Simulation summary

Compound & Symmetry & System & Theory & Remark & Result \\
\hline
Sr2MgPbTe4 & P2/m & - & PET-OMAD-S (machine-learned potential) & - & formation energy -1.12 eV per atom \\
Fe3GaSn2 & P6/mmm & - & MACE-MPA-0 (machine-learned potential) & - & bulk modulus 106 GPa \\
Cd6Te3S2Se & Cm & - & Stillinger-Weber (force field) & - & bulk modulus 49 GPa \\
Zr2FeZn & P4/mmm & - & hybrid DFT (HSE06) & - & volume 18.2 Å³ per atom \\
Al3PSb2 & P3m1 & - & DFT (r2SCAN) & - & lowest optical phonon at the zone centre (negative if imaginary) 50.87 cm⁻¹; mean lattice thermal conductivity at 300 K 28.87 W/(m K); lattice thermal conductivity across the c axis at 300 K 30.55 W/(m K); lattice thermal conductivity along the c axis at 300 K 25.50 W/(m K); mean lattice thermal conductivity at 300 K with a single isotope of each element 29.41 W/(m K) \\
TaMo2Pt & P42/mmc & - & DFT (r2SCAN) & - & formation energy -0.22 eV per atom \\
MnGa4 & Im-3m & at a pressure of 4 GPa & DFT (r2SCAN) & - & magnetic moment 0.00 μB per atom \\
CdAg5 & P4/mmm & - & DFT (LDA) & doubtful: it includes the strain energy of another functional's geometry & formation energy 0.01 eV per atom \\